Calculations on a neutral Al-on-P antisite defect (site 2 of 2) in Al3NP2 (P63mc) (48-atom cell) with AM05 yield a calculated energy separation between the highest filled and lowest empty states of 0.000 eV.